| Formula | Symmetry | System | Theory | Remark | Migration barrier [eV] |
|---|---|---|---|---|---|
| elemental ruthenium | P6₃/mmc | hop of a single Rh impurity into an adjacent Ru vacancy, migration path of 2.7 Å, initial-to-final site vector (1, 1, 0) in crystal coordinates | r2SCAN | not checked against measurements | 2.23 |